Simulation summary

1. monoclinic RhSi₂ (rhodium silicide) (C2/m, monoclinic), substitutional Ni on the Rh site (NiRh), site fraction 1/12: SevenNet-l3i5 (machine-learned potential) substitution energy 0.68 eV
2. orthorhombic BaAu₂SiSe₄ (I222, orthorhombic), substitutional Ga on the Si site (GaSi), site fraction 1/4: MS1 (remark: doubtful: it includes the strain energy of another functional's geometry) substitution energy -0.01 eV